According to HSE06+D3(BJ), Hf2VS6 (R-3) has a maximum site-projected spin moment of 1.094 Bohr magnetons.

At the LDA+U level, CuCoRhF6 (P312) (spins up-up-down) shows a maximum site-projected spin moment of 2.600 Bohr magnetons and a ΔE with respect to the parallel-spin start of -0.655 meV per Co atom.